* hexagonal AlN4RuTi2 in P-6m2, hexagonal: MS-PBEl volume 9.7 Å3/atom